DFT results

| crystal | space group | functional | lowest optical phonon at the zone centre (negative if imaginary) [cm⁻¹] |
|---|---|---|---|
| RhO2 | P42/mnm | DFT-PBE | 132.0 |
| tetragonal RhCuIn2 | P4/mmm, tetragonal | PET-OMat-S (machine-learned potential) | 89.96 |
| cubic LiTlGe | F-43m, cubic | DFT (LDA) | 153.3 |
| cubic YRh3Al | Pm-3m, cubic | DFT (LDA) | -110.9 |